| Crystal | Symmetry | Functional | Net magnetic moment [μB per atom] |
|---|---|---|---|
| cadmium manganese sulfide (CdMnS$_2$) | #166 | PBE | 0.0 |